compound & space group & case & method & calculated bandgap [eV] & experimental value \\
\hline
monoclinic Cs2NbBr2I4 & C2/m & - & PBEsol & 0.00 & - \\
tetragonal MgPtIn4 & I4/mcm & (100) facet, 6.9 Å thick & HSE06 & 0.00 & - \\
C49 titanium disilicide & Cmcm & (110) facet, 13.6 Å thick & HSE12s & 0.00 & bulk TiSi2 (C49, Cmcm): band gap = 0 eV (metallic, no gap) \\
tetragonal Ta2WSi2 & P4/mbm & (101) facet, 12.4 Å thick & PBEsol & 0.00 & - \\